Calculated properties

Task: estimate the r2SCAN result for Ni3CuC [Pm-3m].
Answer: interband imaginary permittivity ε″ at 3 eV 6.3 and interband imaginary permittivity ε″ at 5 eV 5.5

Task: estimate the r2SCAN result for ordered CaMg0.5Zn4.5 [R-3m, No. 166].
Answer: interband imaginary permittivity ε″ at 0.5 eV 108, interband imaginary permittivity ε″ at 0.75 eV 81, interband imaginary permittivity ε″ at 1 eV 60, interband imaginary permittivity ε″ at 1.25 eV 30, interband imaginary permittivity ε″ at 1.5 eV 19 and interband imaginary permittivity ε″ at 2 eV 18